According to r²SCAN, monoclinic Rb₃Sr₂NpO₆ in C2/m, #12 has an effective density of states in the valence band at 300 K of 8.5e+20 cm^-3, a spacing between the uppermost valence band and the next one of like spin of 0.50 eV and an energy spacing ΔE between the α- and β-spin valence-band tops of 2.09 eV. According to r²SCAN, Co3(N2H4)2(N3)6 in P21/c has an effective density of states in the valence band at 300 K of 5.9e+20 cm^-3, a spacing between the uppermost valence band and the next one of like spin of 0.00 eV and an energy spacing ΔE between the α- and β-spin valence-band tops of 0.10 eV. According to r²SCAN+U, trigonal CsFePdF₆ in P312, #149 has an effective density of states in the valence band at 300 K of 8.5e+20 cm^-3, a spacing between the uppermost valence band and the next one of like spin of 0.00 eV and an energy spacing ΔE between the α- and β-spin valence-band tops of 0.26 eV. According to r²SCAN+rVV10, Na2AcPuSe4 in P2/m has an effective density of states in the valence band at 300 K of 1e+20 cm^-3, a spacing between the uppermost valence band and the next one of like spin of 0.02 eV and an energy spacing ΔE between the α- and β-spin valence-band tops of 1.09 eV. At the r²SCAN+rVV10 level, monoclinic CmI₂Br in C2/m, #12 shows an effective density of states in the valence band at 300 K of 4.7e+19 cm^-3 and a spacing between the uppermost valence band and the next one of like spin of 0.25 eV. At the r²SCAN+U level, monoclinic Sr₂FeAs₂O₆ in C2/m, #12 shows an effective density of states in the valence band at 300 K of 9.7e+20 cm^-3, a spacing between the uppermost valence band and the next one of like spin of 0.59 eV and an energy spacing ΔE between the α- and β-spin valence-band tops of 0.38 eV. At the r²SCAN level, La4FeOS6 in P63mc shows an effective density of states in the valence band at 300 K of 8.2e+20 cm^-3, a spacing between the uppermost valence band and the next one of like spin of 0.00 eV and an energy spacing ΔE between the α- and β-spin valence-band tops of 0.55 eV. According to r²SCAN, Na2Cu7O2(SeO3)4Cl4 in P-1 has an effective density of states in the valence band at 300 K of 2.5e+20 cm^-3, a spacing between the uppermost valence band and the next one of like spin of 0.01 eV and an energy spacing ΔE between the α- and β-spin valence-band tops of 0.39 eV. At the r²SCAN level, orthorhombic MgCr₂V₂S₈ in Imm2, #44 shows an effective density of states in the valence band at 300 K of 1.1e+20 cm^-3, a spacing between the uppermost valence band and the next one of like spin of 0.39 eV and an energy spacing ΔE between the α- and β-spin valence-band tops of 0.44 eV. At the r²SCAN+U+rVV10 level, monoclinic Tl₃VCl₆ in P2₁/c, #14 shows an effective density of states in the valence band at 300 K of 1e+20 cm^-3, a spacing between the uppermost valence band and the next one of like spin of 0.09 eV and an energy spacing ΔE between the α- and β-spin valence-band tops of 0.53 eV. According to r²SCAN+U, monoclinic CuV₃(PO₄)₄ in Pm, #6 has an effective density of states in the valence band at 300 K of 2.2e+20 cm^-3, a spacing between the uppermost valence band and the next one of like spin of 0.11 eV and an energy spacing ΔE between the α- and β-spin valence-band tops of 1.07 eV. According to r²SCAN+rVV10, triclinic C₂₂H₁₆Cl₄CuS₁₈ in P-1, #2 has an effective density of states in the valence band at 300 K of 6.1e+20 cm^-3, a spacing between the uppermost valence band and the next one of like spin of 0.16 eV and an energy spacing ΔE between the α- and β-spin valence-band tops of 0.01 eV.